With PBE, we obtain for Ga9Ni2Ca (P6/mmm) a theoretical band gap on the k-point mesh, which may exceed the true gap (0 if below 0.1 eV) of 0.00 eV.
Calculations on LaFe7O12 (Im-3) with r2SCAN yield a theoretical band gap on the k-point mesh, which may exceed the true gap (0 if below 0.1 eV) of 0.00 eV.
With r2SCAN, we obtain for CoAuAsO4 (P21/c) a theoretical band gap on the k-point mesh, which may exceed the true gap (0 if below 0.1 eV) of 1.44 eV.
With PBE, we obtain for ErCo9Cd2 (R-3m) (remark: 4f levels left out) a theoretical band gap on the k-point mesh, which may exceed the true gap (0 if below 0.1 eV) of 0.00 eV.
Calculations on In2Zn2Co2O7 (P63/mmc) with PBE+U yield a theoretical band gap on the k-point mesh, which may exceed the true gap (0 if below 0.1 eV) of 0.51 eV.
Calculations on PbFeBiO5 (C2/m) with PBE+U yield a theoretical band gap on the k-point mesh, which may exceed the true gap (0 if below 0.1 eV) of 0.61 eV.
Calculations on Rb2CoC2O6 (Fdd2) with PBE+U yield a theoretical band gap on the k-point mesh, which may exceed the true gap (0 if below 0.1 eV) of 2.54 eV.
Calculations on Tl2Cr3Se6O18 (P1) with r2SCAN yield a theoretical band gap on the k-point mesh, which may exceed the true gap (0 if below 0.1 eV) of 0.00 eV.
Calculations on Cr5Sr2Ba3O14 (P-3m1) with PBE+U yield a theoretical band gap on the k-point mesh, which may exceed the true gap (0 if below 0.1 eV) of 0.00 eV.
With PBE, we obtain for Fe18Mn4MoB6 (F-43m) a theoretical band gap on the k-point mesh, which may exceed the true gap (0 if below 0.1 eV) of 0.00 eV.
With PBE+U, we obtain for AlNi2O4 (Fd-3m) a theoretical band gap on the k-point mesh, which may exceed the true gap (0 if below 0.1 eV) of 0.00 eV.
Calculations on V4BaO8 (C2/m) with PBE+U yield a theoretical band gap on the k-point mesh, which may exceed the true gap (0 if below 0.1 eV) of 0.94 eV.